Compound & Space group & System & Functional & Binding energy (positive if they attract) (Y_Hf(0) + Zr_Hf(0) → Y_Hf–Zr_Hf(0)) [eV] & Binding energy (positive if they attract) (Y_Hf(-1) + Zr_Hf(0) → Y_Hf–Zr_Hf(-1)) [eV] \\
\hline
HfO$_2$ & Pca2$_1$ & Y$_\text{Hf}$–Zr$_\text{Hf}$ pair & HSE06 & 0.00 & 0.01 \\